Calculated properties

adlayer of MeCp on Si-terminated ZrSi2(021) (axes c < a < b), 1.53 nm² cell
functional: RPBE//rev-vdW-DF2
remark: not checked against measurements
average formation energy per adsorbed species at 4.6 per square nanometre, relative to CH4 and H2 in the gas phase: 8.04 eV

an adlayer of SiCl on Ni(111), 0.85 nm² cell
functional: optB88-vdW//rev-vdW-DF2
remark: not checked against measurements
average formation energy ΔE_form per adsorbed species at 9.4 adsorbates/nm², with gaseous SiH4, HCl and H2 as references: -1.97 eV
average formation energy ΔE_form per adsorbed species at 10.6 adsorbates/nm², with gaseous SiH4, HCl and H2 as references: -1.79 eV

an adlayer of CN on Rh(211), 1.07 nm² cell
functional: rev-vdW-DF2
remark: the surface itself rearranges; may be far too high, as forms that rebuild the surface were set aside
average formation energy ΔE_form per adsorbed species at 12.2 adsorbates/nm², with gaseous CH4, NH3 and H2 as references: 2.68 eV

an adlayer of atomic C on Co(0001), 0.85 nm² cell
functional: rev-vdW-DF2
remark: not checked against measurements; the surface itself rearranges; may be far too high, as forms that rebuild the surface were set aside
average formation energy per adsorbed species at 11.8 per square nanometre, relative to CH4 and H2 in the gas phase: 1.64 eV
average formation energy per adsorbed species at 14.1 per square nanometre, relative to CH4 and H2 in the gas phase: 1.67 eV

CoSi2(111)-Si surface carrying an atomic F adlayer, 1.12 nm² cell
functional: RPBE//rev-vdW-DF2
remark: not checked against measurements; the surface itself rearranges; the thin slab's top layer has slid
average formation energy per adsorbate at a coverage of 8.1 nm⁻², relative to gas-phase F2: -3.74 eV

an adlayer of SiH on Ir(111), 1.03 nm² cell
functional: r2SCAN+rVV10//rev-vdW-DF2
average formation energy per adsorbed species at 1.0 per square nanometre, relative to SiH4 and H2 in the gas phase: -2.35 eV
average formation energy per adsorbed species at 3.9 per square nanometre, relative to SiH4 and H2 in the gas phase: -2.27 eV
average formation energy per adsorbed species at 5.8 per square nanometre, relative to SiH4 and H2 in the gas phase: -2.17 eV
average formation energy per adsorbed species at 7.8 per square nanometre, relative to SiH4 and H2 in the gas phase: -2.09 eV
average formation energy per adsorbed species at 9.7 per square nanometre, relative to SiH4 and H2 in the gas phase: -1.89 eV
average formation energy per adsorbed species at 10.7 per square nanometre, relative to SiH4 and H2 in the gas phase: -1.76 eV

layer of adsorbed CH on Si-terminated hexagonal MoSi2(10-11), 1.07 nm² cell
functional: r2SCAN+rVV10//rev-vdW-DF2
remark: not checked against measurements; the surface itself rearranges
average formation energy per adsorbed species at 7.5 per square nanometre, relative to CH4 and H2 in the gas phase: 1.20 eV
average formation energy per adsorbed species at 9.4 per square nanometre, relative to CH4 and H2 in the gas phase: 1.31 eV
average formation energy per adsorbed species at 12.2 per square nanometre, relative to CH4 and H2 in the gas phase: 1.54 eV
average formation energy per adsorbed species at 13.1 per square nanometre, relative to CH4 and H2 in the gas phase: 1.59 eV

Si-terminated Mo5Si3(110) with an adlayer of NH, 1.01 nm² cell
functional: RPBE//rev-vdW-DF2
remark: not checked against measurements; the surface itself rearranges
average formation energy per adsorbed species at 11.9 per square nanometre, relative to NH3 and H2 in the gas phase: 0.20 eV
average formation energy per adsorbed species at 13.9 per square nanometre, relative to NH3 and H2 in the gas phase: 0.33 eV
average formation energy per adsorbed species at 16.9 per square nanometre, relative to NH3 and H2 in the gas phase: 0.46 eV

an adlayer of tmm on Ru(0001), 1.02 nm² cell, tmm: trimethylenemethane
functional: r2SCAN+rVV10//rev-vdW-DF2
remark: a forced packing, past saturation
average formation energy per adsorbed species at 5.9 per square nanometre, relative to CH4 and H2 in the gas phase: 4.80 eV

Ni/Si-terminated NiSi(010) surface with an adsorbed NH2 layer (lattice constants b < a < c), 1.16 nm² cell
functional: r2SCAN+rVV10//rev-vdW-DF2
remark: not checked against measurements
average formation energy per adsorbed species at 0.9 per square nanometre, relative to NH3 and H2 in the gas phase: -1.10 eV
average formation energy per adsorbed species at 3.5 per square nanometre, relative to NH3 and H2 in the gas phase: -1.10 eV
average formation energy per adsorbed species at 5.2 per square nanometre, relative to NH3 and H2 in the gas phase: -1.06 eV
average formation energy per adsorbed species at 6.9 per square nanometre, relative to NH3 and H2 in the gas phase: -0.98 eV
average formation energy per adsorbed species at 7.8 per square nanometre, relative to NH3 and H2 in the gas phase: -0.86 eV

surface-bound CHC layer on (010)-oriented ScSi with scandium–silicon termination (unit cell with c < a < b), 1.16 nm² cell
functional: optB88-vdW//rev-vdW-DF2
remark: not checked against measurements
average formation energy per adsorbed species at 6.9 per square nanometre, relative to CH4 and H2 in the gas phase: 3.25 eV

Al-terminated Al3Ta(110) with an adlayer of CHC, 1.4 nm² cell
functional: rev-vdW-DF2
remark: not checked against measurements; the surface itself rearranges; at best metastable in rev-vdW-DF2; may be far too high, as forms that rebuild the surface were set aside
average formation energy per adsorbed species at 8.6 per square nanometre, relative to CH4 and H2 in the gas phase: 3.42 eV

adlayer of Cp on Si-terminated C49-TiSi2(021) (axes a < c < b), 1.9 nm² cell
functional: r2SCAN+rVV10//rev-vdW-DF2
remark: not checked against measurements
average formation energy per adsorbed species at 3.7 per square nanometre, relative to CH4 and H2 in the gas phase: 6.24 eV
average formation energy per adsorbed species at 4.2 per square nanometre, relative to CH4 and H2 in the gas phase: 6.31 eV
average formation energy per adsorbed species at 4.7 per square nanometre, relative to CH4 and H2 in the gas phase: 6.51 eV
average formation energy per adsorbed species at 5.3 per square nanometre, relative to CH4 and H2 in the gas phase: 6.66 eV

an adlayer of atomic P on Al-terminated θ-CuAl2(001), 1.46 nm² cell
functional: rev-vdW-DF2
remark: not checked against measurements; the surface itself rearranges; may be far too high, as forms that rebuild the surface were set aside
average formation energy per adsorbed species at 10.9 per square nanometre, relative to PH3 and H2 in the gas phase: -0.66 eV
average formation energy per adsorbed species at 13.7 per square nanometre, relative to PH3 and H2 in the gas phase: -0.44 eV

Pt(111) slab with an OH adsorbate layer, 1.29 nm² cell
functional: rev-vdW-DF2
average formation energy per adsorbed species at 0.8 per square nanometre, relative to H2O and H2 in the gas phase: 0.65 eV
average formation energy per adsorbed species at 2.3 per square nanometre, relative to H2O and H2 in the gas phase: 0.47 eV
average formation energy per adsorbed species at 9.3 per square nanometre, relative to H2O and H2 in the gas phase: 0.44 eV
average formation energy per adsorbed species at 11.7 per square nanometre, relative to H2O and H2 in the gas phase: 0.47 eV
average formation energy per adsorbed species at 14.8 per square nanometre, relative to H2O and H2 in the gas phase: 0.49 eV
average formation energy per adsorbed species at 16.3 per square nanometre, relative to H2O and H2 in the gas phase: 0.67 eV

CoAl(110) slab with Al/Co termination and a NH adsorbate layer, 0.91 nm² cell
functional: rev-vdW-DF2
remark: not checked against measurements; the surface itself rearranges
average formation energy per adsorbed species at 13.2 per square nanometre, relative to NH3 and H2 in the gas phase: -0.06 eV

Mo(111) slab with a HCOO adsorbate layer, 1.2 nm² cell
functional: optB88-vdW//rev-vdW-DF2
remark: lies above a mixture of thinner and denser layers in rev-vdW-DF2
average formation energy ΔE_form per adsorbed species at 10.0 adsorbates/nm², with gaseous H2O, CH4 and H2 as references: 0.56 eV

SiCl adlayer on the Ni-terminated δ-Ni2Si(100) surface (lattice parameters b < a < c), 1.05 nm² cell
functional: r2SCAN+rVV10//rev-vdW-DF2
remark: not checked against measurements
average formation energy ΔE_form per adsorbed species at 1.0 adsorbates/nm², with gaseous SiH4, HCl and H2 as references: -1.72 eV
average formation energy ΔE_form per adsorbed species at 5.7 adsorbates/nm², with gaseous SiH4, HCl and H2 as references: -2.05 eV
average formation energy ΔE_form per adsorbed species at 7.6 adsorbates/nm², with gaseous SiH4, HCl and H2 as references: -2.07 eV
average formation energy ΔE_form per adsorbed species at 8.6 adsorbates/nm², with gaseous SiH4, HCl and H2 as references: -1.89 eV
average formation energy ΔE_form per adsorbed species at 9.6 adsorbates/nm², with gaseous SiH4, HCl and H2 as references: -1.73 eV
average formation energy ΔE_form per adsorbed species at 10.5 adsorbates/nm², with gaseous SiH4, HCl and H2 as references: -1.52 eV

HfN(100) slab with Hf/N termination and a CN adsorbate layer, 1.03 nm² cell
functional: r2SCAN+rVV10//rev-vdW-DF2
remark: not checked against measurements
average formation energy ΔE_form per adsorbed species at 8.8 adsorbates/nm², with gaseous CH4, NH3 and H2 as references: 2.25 eV
average formation energy ΔE_form per adsorbed species at 11.7 adsorbates/nm², with gaseous CH4, NH3 and H2 as references: 2.86 eV

Al/Ir-terminated IrAl(110) with an adlayer of Cl atoms, 1.02 nm² cell
functional: rev-vdW-DF2
remark: not checked against measurements
average formation energy per adsorbate at a coverage of 1.0 nm⁻², relative to gas-phase Cl2: -1.89 eV
average formation energy per adsorbate at a coverage of 2.9 nm⁻², relative to gas-phase Cl2: -1.94 eV
average formation energy per adsorbate at a coverage of 4.9 nm⁻², relative to gas-phase Cl2: -1.94 eV
average formation energy per adsorbate at a coverage of 5.9 nm⁻², relative to gas-phase Cl2: -1.95 eV
average formation energy per adsorbate at a coverage of 6.8 nm⁻², relative to gas-phase Cl2: -1.92 eV
average formation energy per adsorbate at a coverage of 7.8 nm⁻², relative to gas-phase Cl2: -1.90 eV

an adlayer of atomic P on Si-terminated PtSi(011) (axes b < a < c), 1.58 nm² cell
functional: rev-vdW-DF2
remark: not checked against measurements
average formation energy per adsorbed species at 0.6 per square nanometre, relative to PH3 and H2 in the gas phase: -0.23 eV
average formation energy per adsorbed species at 2.5 per square nanometre, relative to PH3 and H2 in the gas phase: -0.55 eV
average formation energy per adsorbed species at 5.1 per square nanometre, relative to PH3 and H2 in the gas phase: -0.54 eV
average formation energy per adsorbed species at 7.6 per square nanometre, relative to PH3 and H2 in the gas phase: -0.54 eV
average formation energy per adsorbed species at 10.1 per square nanometre, relative to PH3 and H2 in the gas phase: -0.48 eV

an adlayer of SiH3 on Si-terminated IrSi(011) (axes b < a < c), 1.57 nm² cell
functional: RPBE//rev-vdW-DF2
remark: not checked against measurements; at best metastable in rev-vdW-DF2
average formation energy per adsorbed species at 0.6 per square nanometre, relative to SiH4 and H2 in the gas phase: -0.91 eV
average formation energy per adsorbed species at 5.7 per square nanometre, relative to SiH4 and H2 in the gas phase: -0.52 eV
average formation energy per adsorbed species at 6.4 per square nanometre, relative to SiH4 and H2 in the gas phase: -0.40 eV

adlayer of atomic Si on Ru/Si-terminated CsCl-type RuSi(110), 0.97 nm² cell
functional: optB88-vdW//rev-vdW-DF2
remark: not checked against measurements; lies above a mixture of thinner and denser layers in rev-vdW-DF2
average formation energy per adsorbed species at 4.1 per square nanometre, relative to SiH4 and H2 in the gas phase: -0.16 eV
average formation energy per adsorbed species at 6.2 per square nanometre, relative to SiH4 and H2 in the gas phase: -0.16 eV
average formation energy per adsorbed species at 8.2 per square nanometre, relative to SiH4 and H2 in the gas phase: -0.19 eV

an adlayer of atomic H on Al-terminated RuAl(100), 1.07 nm² cell
functional: RPBE//rev-vdW-DF2
remark: not checked against measurements
average formation energy per adsorbate at a coverage of 0.9 nm⁻², relative to gas-phase H2: -0.16 eV
average formation energy per adsorbate at a coverage of 13.0 nm⁻², relative to gas-phase H2: -0.11 eV
average formation energy per adsorbate at a coverage of 16.7 nm⁻², relative to gas-phase H2: -0.11 eV
average formation energy per adsorbate at a coverage of 20.5 nm⁻², relative to gas-phase H2: -0.11 eV
average formation energy per adsorbate at a coverage of 22.3 nm⁻², relative to gas-phase H2: -0.10 eV
average formation energy per adsorbate at a coverage of 23.3 nm⁻², relative to gas-phase H2: -0.07 eV